Calculated properties

The reaction [C2H3O2]* + HfCpCl3 → Cl* + [C2H3O2]Hf(C5H5)Cl2* (HfCpCl3 = trichloro(cyclopentadienyl)hafnium) at a full inhibitor layer of acetic acid (bound by AcOH → C2H3O2* + ½ H2; 6.7 per nm²) on bare Cu(111) surface (1.48 nm² of surface per supercell) was studied in r²SCAN+rVV10, where its atoms-in-molecules (AIM) charge of the reacting Cu atom at the transition state equals 0.27 e, its atoms-in-molecules (AIM) charge of the reacting O atom at the transition state equals -1.29 e, its atoms-in-molecules (AIM) charge of the reacting Hf atom at the transition state equals 2.48 e and its atoms-in-molecules (AIM) charge of the reacting Cl atom at the transition state equals -0.64 e.